PBEsol+SOC run on PtZr6Sb2 (space group P-62m) finished: RMS Fermi speed = 0.34 ×10⁶ m/s, ω_log = 14 meV, Allen–Dynes root-mean-square phonon frequency ω_2 = 17 meV, λ⟨ω²⟩ = 100 meV², λ-weighted median phonon energy = 16 meV, phonon cutoff energy = 29 meV
r2SCAN+U+rVV10 and HSE06 run on CdCl2-type CoCl2 finished: maximum polar LO phonon wavenumber = 290 cm^-1
r2SCAN meta-GGA run on GaInAg2S4 (space group I-4) (remark: signs depend on the cell's orientation) finished: r41 Pockels coefficient = -3.28 pm/V, r63 Pockels coefficient = -3.18 pm/V, r51 Pockels coefficient = 1.15 pm/V, r13 Pockels coefficient = 1.05 pm/V
HSE06+SOC run on BiKSe2 (space group R-3m) finished: ratio of electrical conductivity to relaxation time at 900 K without doping = 0.016 ×10¹⁸ per Ω m s
r2SCAN meta-GGA run on BaHfB2O6 (space group R-3c) finished: mean linear thermal expansivity at 1000 K = 6.2 ppm/K, mean linear thermal expansivity at 1300 K = 6.3 ppm/K
r2SCAN meta-GGA run on Nb5S4 (space group I4/m) finished: a-axis resistivity at 300 K = 120 μΩ·cm, resistivity parallel to c at 300 K = 76 μΩ·cm
r2SCAN+SOC run on BeSiAsP (space group I212121), hole carriers finished: peak τ-scaled power factor σS²/τ at 300 K = 12 ×10¹⁰ W/(m K² s), peak τ-scaled power factor σS²/τ at 600 K = 41 ×10¹⁰ W/(m K² s), peak τ-scaled power factor σS²/τ at 900 K = 77 ×10¹⁰ W/(m K² s)
r2SCAN+U and HSE06 run on IrCrSrO6 (space group P312) finished: maximum polar LO phonon wavenumber = 681 cm^-1